{"compound": "β-silicon nitride", "space_group": "P6_3/m", "system": "Ir_Si, charge -1, spin 1, about Cs symmetry, nucleus: N with 2 Si at 1.66 to 1.67 Å and 1 Ir at 1.94 Å, 1.94 Å from the atom with the most spin", "method": "hybrid DFT (HSE06)", "remark": "the ground state is unsure", "l = 1 component of the spin population in the atom's PAW sphere [electrons]": 0.110}
{"compound": "hydroxyl-covered α-Al2O3(0001) surface bearing 15.3 bridging OH groups nm⁻²", "system": "reaction O-H* + (O)2AlEt* → (O)3Al* + C2H6 (later ligand exchange; following O-H* + AlEt3 → O-AlEt2* + C2H6 and then O-H* + O-AlEt2* → (O)2AlEt* + C2H6; the grafted Al is bonded to two O and one OH of the surface), 1.37 nm² supercell", "method": "r2SCAN+rVV10", "zero-point energy correction to the activation energy [eV]": -0.11, "zero-point energy correction to the reaction energy to the separated products [eV]": -0.02}
{"compound": "hydroxylated anatase TiO2(001), with 4.7 terminal OH per nm²", "system": "etch step *Ti + *OH + HI(g) → *Ti-I + H2O(g) (HI turning OH into H2O), 1.28 nm² supercell", "method": "r2SCAN+rVV10", "remark": "not checked against measurements; a barrierless path may exist; a higher saddle may lie on the way; the saddle covers only a later part of the step; the saddle covers only part of the step; the saddle may be that of another motion", "transition-state energy relative to the adsorbed products [eV]": 0.43}
{"compound": "w-Al0.75Sc0.25N with mutually compensating cation and nitrogen vacancies (2.08% and 2.08% of the respective sublattices)", "system": "zero stress, single Al35Sc12N47 SQS, homogeneous polarization switching via the nonpolar h-BN-like phase", "method": "DFT (r2SCAN)", "half of the polarisation reversal 2P_s along the c-axis [μC cm⁻²]": 103.8}
{"compound": "GaMe3 adsorbed on GaN(0001), with H on three in four of the top Ga atoms", "system": "coverage 0.95 per nm², reacted: split into GaC2H6 (on H) and CH3 (on Ga), 1 Ga-C bond opened", "method": "RPBE-D3//r2SCAN+rVV10", "remark": "not checked against measurements; the slab has an unscreened polarization field; other products may be lower", "ΔE_ads, reactive, from the gas phase (exothermic < 0) [eV]": -1.67}
{"compound": "hexagonal La2O3(0001) hydroxylated to 10.0 OH groups/nm²", "system": "C atom (in C9H24N3Zr; bonded to 2 H, N and C; one of 3 alike) of the adsorbed product of the step O-H* + Zr(NEtMe)4 → O-Zr(NEtMe)3* + HNEtMe, areal coverage of 0.83 per square nanometer", "method": "r2SCAN ΔSCF on r2SCAN+rVV10 geometries", "remark": "its lab check passed, but had no case like this; one of several forms of this termination; the surface is metastable, as it has a lower form; the product may have lower forms; a little less sure, as it converged slowly", "C 1s BE (vs. E_vac of the adsorbate-free surface, one-point calibration to experiment) [eV]": 289.43}
{"compound": "a-GaZnO (Ga:Zn = 1:1)", "system": "O atom (bonded to 2 Ga and 2 Zn; 2.63 Å from the defect) at an O vacancy holding one H (charge -1; as H on metal; the missing O was bonded to 2 Ga and 2 Zn; nearest metals Ga at 1.7 Å, Zn at 2.1 Å, Ga at 2.3 Å, Zn at 2.4 Å and Zn at 2.8 Å)", "method": "DFT (r2SCAN)", "remark": "not checked against measurements; a learned potential made the glass; it may ionize in a larger cell; metals trap two of the electrons; without the cell's charged background, about 0.2 eV higher per unit of positive charge; with the core hole its sign may differ", "initial-state O 1s binding energy relative to the average for oxygen in the defect-free film [eV]": 0.48, "initial-state chemical shift of the O 1s XPS binding energy from the same atom's defect-free value [eV]": -0.10}
{"compound": "a-GaZnO (Ga:Zn = 1:2)", "system": "O atom (bonded to 1 Ga and 2 Zn; 3.22 Å from the defect) at an O vacancy (charge +2; the missing O was bonded to 1 Ga and 2 Zn; nearest metals Zn at 2.4 Å, Ga at 2.4 Å, Zn at 3.0 Å, Zn at 3.2 Å and Zn at 3.5 Å)", "method": "HSE06 on r2SCAN geometries", "remark": "such values missed their lab check; a learned potential made the glass", "¹⁷O NMR quadrupolar coupling parameter C_Q [MHz]": 5.30}
{"compound": "insertion reaction BBr3 + SiF2 → BBr2SiBrF2 in the gas phase", "method": "ωB97M-V//ωB97X-D3(BJ)", "remark": "this method missed its lab check on activation energies", "ΔH‡(298 K) relative to separated reactants on the singlet surface [kJ/mol]": 10.3}
{"compound": "am-HfO2 with a surface OH concentration of 6.7 per nm²", "system": "Al atom (in CH4AlO; bonded to O and C, and to 2 O of the surface) of the adsorbed product of the step O-AlMe2* + H2O → O-AlMe(OH)* + CH4 (earlier: AlMe3 monomer binds at O-H and loses Me as CH4), areal coverage of 0.84 per square nanometer", "method": "HSE06 ΔSCF on r2SCAN+rVV10 geometries", "remark": "its lab check passed, but had no case like this; one small patch, and a learned potential made the glass; its calibration, in a metal, may not carry over; the product may have lower forms", "Al 2p3/2 BE (vs. E_vac of the adsorbate-free surface, one-point calibration to experiment) [eV]": 78.27}
{"compound": "P diffusion along the coincident-site Cu(111)/TaN(0001) heterointerface (Ta-terminated, WC-type TaN)", "system": "4:3 coincidence cell, rotation angle 30°, TaN strained by -0.6% and -0.6%", "method": "DFT (r2SCAN)", "remark": "this method missed its lab check; an idealized interface", "Q along [-101] (formation + migration) [eV]": 0.82, "Q along [1-21] (formation + migration) [eV]": 0.82}
{"compound": "Ni3Si (trinickel silicide)", "space_group": "Pm-3m", "system": "Cl_i diffusion, in 1 bar HCl + 1 bar H2, dilute limit assumed, compound phases excluded", "method": "r2SCAN+rVV10 + harmonic transition-state theory on rescaled r2SCAN geometries and vibrations", "remark": "not checked against measurements; the small cell strains the interstitial, raising its energy; the small cell strains the saddle, raising its energy; reaching this path from the most stable site may cost more", "log10 permeability in atoms/(m·s) at 100 °C": -86.0, "log10 permeability in atoms/(m·s) at 400 °C": -40.0, "log10 permeability in atoms/(m·s) at 800 °C": -18.6}